r²SCAN+U gives NbCoSr2O6 in Fm-3m (temp. 300 K) a median mean free path of heat carriers of 7.9 nm, a median v_g of heat-carrying phonons of 3.8 km/s and a median lifetime of heat-carrying phonons of 2.3 ps.